{"compound": "an isolated pair of neutral Se and Pb atoms", "system": "lowest electronic state found, head-on collision, by centre-of-mass energy", "method": "scalar-relativistic r²SCAN", "remark": "not checked against measurements", "minimum interatomic separation R_min in a collision at 300 eV [angstrom]": 0.953, "minimum interatomic separation R_min in a collision at 1000 eV [angstrom]": 0.707, "minimum interatomic separation R_min in a collision at 3000 eV [angstrom]": 0.516}
{"compound": "an isolated pair of neutral Na atoms", "system": "lowest electronic state found, head-on collision, by centre-of-mass energy", "method": "scalar-relativistic PBE0", "remark": "not checked against measurements", "minimum interatomic separation R_min in a collision at 1000 eV [angstrom]": 0.3274, "minimum interatomic separation R_min in a collision at 3000 eV [angstrom]": 0.1954}
{"compound": "an isolated pair of neutral Ca and Au atoms", "system": "lowest electronic state found, head-on collision, by centre-of-mass energy", "method": "scalar-relativistic ωB97M-V", "remark": "not checked against measurements", "minimum interatomic separation R_min in a collision at 1000 eV [angstrom]": 0.633, "minimum interatomic separation R_min in a collision at 3000 eV [angstrom]": 0.4473}
{"compound": "isolated C⁰–Cs⁰ atom pair", "system": "energies in the center-of-mass system, collision at zero impact parameter, lowest state found", "method": "scalar-relativistic LDA", "remark": "not checked against measurements", "minimum interatomic separation R_min in a collision at 1000 eV [angstrom]": 0.4392, "minimum interatomic separation R_min in a collision at 3000 eV [angstrom]": 0.2781}
{"compound": "an isolated pair of neutral Co and Hf atoms", "system": "lowest electronic state found, head-on collision, by centre-of-mass energy", "method": "scalar-relativistic Hartree-Fock", "remark": "not checked against measurements; lacks spin-orbit coupling, which matters here", "minimum interatomic separation R_min in a collision at 10 eV [angstrom]": 1.625, "minimum interatomic separation R_min in a collision at 30 eV [angstrom]": 1.304, "minimum interatomic separation R_min in a collision at 100 eV [angstrom]": 1.049}
{"compound": "isolated As⁰–Cd⁰ atom pair", "system": "energies in the center-of-mass system, collision at zero impact parameter, lowest state found", "method": "scalar-relativistic ωB97M-V", "remark": "not checked against measurements", "minimum interatomic separation R_min in a collision at 1000 eV [angstrom]": 0.645, "minimum interatomic separation R_min in a collision at 3000 eV [angstrom]": 0.4622}
{"compound": "isolated Si⁰–Ta⁰ atom pair", "system": "energies in the center-of-mass system, collision at zero impact parameter, lowest state found", "method": "scalar-relativistic MP2", "remark": "not checked against measurements; lacks spin-orbit coupling, which matters here", "minimum interatomic separation R_min in a collision at 10 eV [angstrom]": 1.522, "minimum interatomic separation R_min in a collision at 30 eV [angstrom]": 1.298, "minimum interatomic separation R_min in a collision at 100 eV [angstrom]": 1.035}
{"compound": "isolated Ni⁰–W⁰ atom pair", "system": "energies in the center-of-mass system, collision at zero impact parameter, lowest state found", "method": "scalar-relativistic ωB97M-V", "remark": "not checked against measurements; lacks spin-orbit coupling, which matters here", "minimum interatomic separation R_min in a collision at 1 eV [angstrom]": 1.775, "minimum interatomic separation R_min in a collision at 3 eV [angstrom]": 1.668, "minimum interatomic separation R_min in a collision at 10 eV [angstrom]": 1.488, "minimum interatomic separation R_min in a collision at 30 eV [angstrom]": 1.289, "minimum interatomic separation R_min in a collision at 100 eV [angstrom]": 1.059}
{"compound": "isolated Sb⁰–Lu⁰ atom pair", "system": "energies in the center-of-mass system, collision at zero impact parameter, lowest state found", "method": "scalar-relativistic LDA", "remark": "not checked against measurements", "minimum interatomic separation R_min in a collision at 1 eV [angstrom]": 2.004, "minimum interatomic separation R_min in a collision at 3 eV [angstrom]": 1.923, "minimum interatomic separation R_min in a collision at 10 eV [angstrom]": 1.750, "minimum interatomic separation R_min in a collision at 30 eV [angstrom]": 1.518, "minimum interatomic separation R_min in a collision at 100 eV [angstrom]": 1.236, "minimum interatomic separation R_min in a collision at 300 eV [angstrom]": 0.977}
{"compound": "an isolated pair of neutral B and Cl atoms", "system": "lowest electronic state found, head-on collision, by centre-of-mass energy", "method": "scalar-relativistic MP2", "remark": "not checked against measurements", "minimum interatomic separation R_min in a collision at 1 eV [angstrom]": 1.236, "minimum interatomic separation R_min in a collision at 3 eV [angstrom]": 1.194, "minimum interatomic separation R_min in a collision at 10 eV [angstrom]": 1.093, "minimum interatomic separation R_min in a collision at 30 eV [angstrom]": 0.939, "minimum interatomic separation R_min in a collision at 100 eV [angstrom]": 0.704, "minimum interatomic separation R_min in a collision at 300 eV [angstrom]": 0.4697}
{"compound": "isolated N⁰–Ne⁰ atom pair", "system": "energies in the center-of-mass system, collision at zero impact parameter, lowest state found", "method": "scalar-relativistic ωB97M-V", "remark": "not checked against measurements", "minimum interatomic separation R_min in a collision at 1 eV [angstrom]": 1.866, "minimum interatomic separation R_min in a collision at 3 eV [angstrom]": 1.580, "minimum interatomic separation R_min in a collision at 10 eV [angstrom]": 1.103, "minimum interatomic separation R_min in a collision at 30 eV [angstrom]": 0.837, "minimum interatomic separation R_min in a collision at 100 eV [angstrom]": 0.613, "minimum interatomic separation R_min in a collision at 300 eV [angstrom]": 0.4362}
{"compound": "isolated Sc⁰–Ga⁰ atom pair", "system": "energies in the center-of-mass system, collision at zero impact parameter, lowest state found", "method": "scalar-relativistic r²SCAN", "remark": "not checked against measurements", "minimum interatomic separation R_min in a collision at 1000 eV [angstrom]": 0.523, "minimum interatomic separation R_min in a collision at 3000 eV [angstrom]": 0.3584}
{"compound": "an isolated pair of neutral F and Al atoms", "system": "lowest electronic state found, head-on collision, by centre-of-mass energy", "method": "scalar-relativistic PBE0", "remark": "not checked against measurements", "minimum interatomic separation R_min in a collision at 1 eV [angstrom]": 1.196, "minimum interatomic separation R_min in a collision at 3 eV [angstrom]": 1.163, "minimum interatomic separation R_min in a collision at 10 eV [angstrom]": 1.079, "minimum interatomic separation R_min in a collision at 30 eV [angstrom]": 0.947, "minimum interatomic separation R_min in a collision at 100 eV [angstrom]": 0.744, "minimum interatomic separation R_min in a collision at 300 eV [angstrom]": 0.505}
{"compound": "isolated Ge⁰–Ba⁰ atom pair", "system": "energies in the center-of-mass system, collision at zero impact parameter, lowest state found", "method": "scalar-relativistic ωB97M-V", "remark": "not checked against measurements", "minimum interatomic separation R_min in a collision at 1000 eV [angstrom]": 0.668, "minimum interatomic separation R_min in a collision at 3000 eV [angstrom]": 0.4715}
{"compound": "an isolated pair of neutral H and Cr atoms", "system": "lowest electronic state found, head-on collision, by centre-of-mass energy", "method": "scalar-relativistic ωB97M-V", "remark": "not checked against measurements", "minimum interatomic separation R_min in a collision at 1000 eV [angstrom]": 0.1474, "minimum interatomic separation R_min in a collision at 3000 eV [angstrom]": 0.0715}
{"compound": "isolated Na⁰–Tl⁰ atom pair", "system": "energies in the center-of-mass system, collision at zero impact parameter, lowest state found", "method": "scalar-relativistic ωB97M-V", "remark": "not checked against measurements; lacks spin-orbit coupling, which matters here", "minimum interatomic separation R_min in a collision at 1 eV [angstrom]": 2.219, "minimum interatomic separation R_min in a collision at 3 eV [angstrom]": 1.961, "minimum interatomic separation R_min in a collision at 10 eV [angstrom]": 1.619, "minimum interatomic separation R_min in a collision at 30 eV [angstrom]": 1.326, "minimum interatomic separation R_min in a collision at 100 eV [angstrom]": 1.039}
{"compound": "isolated Pd⁰–Ag⁰ atom pair", "system": "energies in the center-of-mass system, collision at zero impact parameter, lowest state found", "method": "scalar-relativistic Hartree-Fock", "remark": "not checked against measurements", "minimum interatomic separation R_min in a collision at 1000 eV [angstrom]": 0.702, "minimum interatomic separation R_min in a collision at 3000 eV [angstrom]": 0.506}
{"compound": "isolated Nb⁰–Hg⁰ atom pair", "system": "energies in the center-of-mass system, collision at zero impact parameter, lowest state found", "method": "scalar-relativistic PBE0", "remark": "not checked against measurements", "minimum interatomic separation R_min in a collision at 1 eV [angstrom]": 2.276, "minimum interatomic separation R_min in a collision at 3 eV [angstrom]": 2.081, "minimum interatomic separation R_min in a collision at 10 eV [angstrom]": 1.807, "minimum interatomic separation R_min in a collision at 30 eV [angstrom]": 1.529, "minimum interatomic separation R_min in a collision at 100 eV [angstrom]": 1.227, "minimum interatomic separation R_min in a collision at 300 eV [angstrom]": 0.977}
{"compound": "isolated Cu⁰–Sr⁰ atom pair", "system": "energies in the center-of-mass system, collision at zero impact parameter, lowest state found", "method": "scalar-relativistic r²SCAN", "remark": "not checked against measurements", "minimum interatomic separation R_min in a collision at 1000 eV [angstrom]": 0.599, "minimum interatomic separation R_min in a collision at 3000 eV [angstrom]": 0.4168}
{"compound": "isolated Ni⁰–As⁰ atom pair", "system": "energies in the center-of-mass system, collision at zero impact parameter, lowest state found", "method": "scalar-relativistic PBE0", "remark": "not checked against measurements", "minimum interatomic separation R_min in a collision at 1000 eV [angstrom]": 0.562, "minimum interatomic separation R_min in a collision at 3000 eV [angstrom]": 0.3923}
{"compound": "isolated H⁰–Sc⁰ atom pair", "system": "energies in the center-of-mass system, collision at zero impact parameter, lowest state found", "method": "scalar-relativistic PBE0", "remark": "not checked against measurements", "minimum interatomic separation R_min in a collision at 1 eV [angstrom]": 1.181, "minimum interatomic separation R_min in a collision at 3 eV [angstrom]": 1.076, "minimum interatomic separation R_min in a collision at 10 eV [angstrom]": 0.874, "minimum interatomic separation R_min in a collision at 30 eV [angstrom]": 0.653, "minimum interatomic separation R_min in a collision at 100 eV [angstrom]": 0.4403, "minimum interatomic separation R_min in a collision at 300 eV [angstrom]": 0.2757}
{"compound": "an isolated pair of neutral Zn and Ir atoms", "system": "lowest electronic state found, head-on collision, by centre-of-mass energy", "method": "scalar-relativistic CCSD(T)", "remark": "not checked against measurements; lacks spin-orbit coupling, which matters here", "minimum interatomic separation R_min in a collision at 100 eV [angstrom]": 1.112}
{"compound": "isolated Fe⁰–W⁰ atom pair", "system": "energies in the center-of-mass system, collision at zero impact parameter, lowest state found", "method": "scalar-relativistic LDA", "remark": "not checked against measurements; lacks spin-orbit coupling, which matters here", "minimum interatomic separation R_min in a collision at 1 eV [angstrom]": 1.501, "minimum interatomic separation R_min in a collision at 3 eV [angstrom]": 1.461, "minimum interatomic separation R_min in a collision at 10 eV [angstrom]": 1.367, "minimum interatomic separation R_min in a collision at 30 eV [angstrom]": 1.229, "minimum interatomic separation R_min in a collision at 100 eV [angstrom]": 1.032}
{"compound": "isolated O⁰–Sr⁰ atom pair", "system": "energies in the center-of-mass system, collision at zero impact parameter, lowest state found", "method": "scalar-relativistic ωB97M-V", "remark": "not checked against measurements", "minimum interatomic separation R_min in a collision at 1 eV [angstrom]": 1.434, "minimum interatomic separation R_min in a collision at 3 eV [angstrom]": 1.375, "minimum interatomic separation R_min in a collision at 10 eV [angstrom]": 1.241, "minimum interatomic separation R_min in a collision at 30 eV [angstrom]": 1.061, "minimum interatomic separation R_min in a collision at 100 eV [angstrom]": 0.846, "minimum interatomic separation R_min in a collision at 300 eV [angstrom]": 0.643}
{"compound": "pair of neutral Nb atoms in vacuum", "system": "energies in the center-of-mass system, collision at zero impact parameter, lowest state found", "method": "scalar-relativistic CCSD(T)", "remark": "not checked against measurements", "minimum interatomic separation R_min in a collision at 1000 eV [angstrom]": 0.661}
{"compound": "an isolated pair of neutral Ne and W atoms", "system": "lowest electronic state found, head-on collision, by centre-of-mass energy", "method": "scalar-relativistic PBE0", "remark": "not checked against measurements", "minimum interatomic separation R_min in a collision at 1000 eV [angstrom]": 0.512, "minimum interatomic separation R_min in a collision at 3000 eV [angstrom]": 0.3505}
{"compound": "isolated Al⁰–Zr⁰ atom pair", "system": "energies in the center-of-mass system, collision at zero impact parameter, lowest state found", "method": "scalar-relativistic ωB97M-V", "remark": "not checked against measurements", "minimum interatomic separation R_min in a collision at 1 eV [angstrom]": 1.977, "minimum interatomic separation R_min in a collision at 3 eV [angstrom]": 1.818, "minimum interatomic separation R_min in a collision at 10 eV [angstrom]": 1.566, "minimum interatomic separation R_min in a collision at 30 eV [angstrom]": 1.306, "minimum interatomic separation R_min in a collision at 100 eV [angstrom]": 1.016, "minimum interatomic separation R_min in a collision at 300 eV [angstrom]": 0.737}
{"compound": "an isolated pair of neutral Ar and Ca atoms", "system": "lowest electronic state found, head-on collision, by centre-of-mass energy", "method": "scalar-relativistic Hartree-Fock", "remark": "not checked against measurements", "minimum interatomic separation R_min in a collision at 1000 eV [angstrom]": 0.4685, "minimum interatomic separation R_min in a collision at 3000 eV [angstrom]": 0.3035}
{"compound": "isolated P⁰–S⁰ atom pair", "system": "energies in the center-of-mass system, collision at zero impact parameter, lowest state found", "method": "scalar-relativistic r²SCAN", "remark": "not checked against measurements", "minimum interatomic separation R_min in a collision at 1 eV [angstrom]": 1.490, "minimum interatomic separation R_min in a collision at 3 eV [angstrom]": 1.444, "minimum interatomic separation R_min in a collision at 10 eV [angstrom]": 1.333, "minimum interatomic separation R_min in a collision at 30 eV [angstrom]": 1.165, "minimum interatomic separation R_min in a collision at 100 eV [angstrom]": 0.901, "minimum interatomic separation R_min in a collision at 300 eV [angstrom]": 0.638}
{"compound": "isolated Ru⁰–Re⁰ atom pair", "system": "energies in the center-of-mass system, collision at zero impact parameter, lowest state found", "method": "scalar-relativistic MP2", "remark": "not checked against measurements; lacks spin-orbit coupling, which matters here", "minimum interatomic separation R_min in a collision at 30 eV [angstrom]": 1.368}
{"compound": "an isolated pair of neutral Ga and Ir atoms", "system": "lowest electronic state found, head-on collision, by centre-of-mass energy", "method": "scalar-relativistic PBE0", "remark": "not checked against measurements; lacks spin-orbit coupling, which matters here", "minimum interatomic separation R_min in a collision at 1 eV [angstrom]": 1.785, "minimum interatomic separation R_min in a collision at 3 eV [angstrom]": 1.716, "minimum interatomic separation R_min in a collision at 10 eV [angstrom]": 1.573, "minimum interatomic separation R_min in a collision at 30 eV [angstrom]": 1.374, "minimum interatomic separation R_min in a collision at 100 eV [angstrom]": 1.121}
{"compound": "isolated Cr⁰–Tl⁰ atom pair", "system": "energies in the center-of-mass system, collision at zero impact parameter, lowest state found", "method": "scalar-relativistic Hartree-Fock", "remark": "not checked against measurements", "minimum interatomic separation R_min in a collision at 300 eV [angstrom]": 0.891, "minimum interatomic separation R_min in a collision at 1000 eV [angstrom]": 0.655, "minimum interatomic separation R_min in a collision at 3000 eV [angstrom]": 0.4709}